{"formula": "aluminum antimonide", "sg": "No. 136", "xc": "DFT-r2SCAN", "lowest zone-center optical phonon frequency (negative if imaginary) [cm^-1]": 15.85}
{"formula": "B₂PAs", "sg": "No. 122", "case": "uniaxially strained by -1.5% along [110]", "xc": "r²SCAN+D3(BJ)", "static ε_r": 9.2}
{"formula": "LuAg₂In", "sg": "No. 139", "xc": "DFT-HSE06", "E_form [eV atom⁻¹]": -0.37}
{"formula": "SrCaTi₂SnO₈", "sg": "No. 8", "xc": "DFT-r2SCAN", "lowest zone-center optical phonon frequency (negative if imaginary) [cm^-1]": 33.70}
{"formula": "CaInAlTe₄", "sg": "No. 125", "xc": "MACE-MPA-0 (machine-learned potential)", "E_form [eV atom⁻¹]": -0.76}
{"formula": "TiMnCoGe", "sg": "No. 216", "xc": "WC", "mean atomic volume [Å^3/atom]": 12.0}
{"formula": "Sc₂AsSe", "sg": "No. 59", "xc": "DFT-r2SCAN", "density of states within about 0.2 eV of the Fermi energy [states/eV per atom]": 0.367, "G_VRH [GPa]": 58.20, "Hill-averaged Young's modulus [GPa]": 143.0, "ν (Hill average)": 0.228, "polycrystalline P-wave velocity [km/s]": 5.796, "transverse acoustic velocity v_T in polycrystalline form [km/s]": 3.440}
{"formula": "Mg₆SiAl", "sg": "No. 123", "xc": "DFT-r2SCAN", "mean atomic volume [Å^3/atom]": 19.9}
{"formula": "TiTaNbRh", "sg": "No. 216", "xc": "DFT-r2SCAN", "E_form [eV atom⁻¹]": -0.36}
{"formula": "La₂YCu₃O₆", "sg": "No. 12", "xc": "DFT-HSE06", "ρ_calc [g/cc]": 5.282, "mean nearest-neighbour (NN) spacing [Å]": 1.960, "lattice constant a [Å]": 6.450, "b [Å]": 11.17, "unit-cell edge length c [Å]": 6.094, "lattice angle β of the conventional cell [degrees]": 110.7}
{"formula": "BaRh3Al2", "sg": "P6/mmm", "xc": "DFT-PBEsol", "ab-plane ρ × λ [10⁻¹⁶ Ω m²]": 23.60, "ρ_0λ along c [10⁻¹⁶ Ω m²]": 7.273, "ν (Hill average)": 0.305, "polycrystalline P-wave velocity [km/s]": 5.049, "transverse acoustic velocity v_T in polycrystalline form [km/s]": 2.674, "θ_D from elastic constants [K]": 340.3}
{"formula": "InSb₂GaAlAs₅", "sg": "No. 8", "xc": "DFT-r2SCAN", "remark": "doubtful: the gap is so narrow that the bands may be inverted", "CBM effective mass [m_0]": 0.92}